DFT results

We ran r2SCAN+rVV10 on NbCrP3 (P21/m) and found that its theoretical band gap E_g is 0.00 eV.
We ran DFT-r2SCAN on ZrNbSi2 (P21/c) and found that its theoretical band gap E_g is 0.00 eV.
When LiSr2FeN2 (P42/mmc) is calculated with DFT-r2SCAN, the theoretical band gap E_g is 0.00 eV.
We ran DFT-HSE06 on Cs2Te (cesium telluride) (Fm-3m) and found that its theoretical band gap E_g is 2.63 eV. Measurements on Cs2Te (Pnma) find a band gap of 3.3 eV.